Simulation summary

Within r2SCAN+rVV10, the reaction Mo(PhEt)2 → Mo(PhEt)* + PhEt (Mo(PhEt)2 = bis(ethylbenzene)molybdenum) on amorphous SiO2 with 4.1 F per nm² (1.45 nm² cell) (remark: one patch of a glass that a learned potential made; the slab has a lower form) is found to have a length of the new Mo-F bond in the product of 2.39 Å.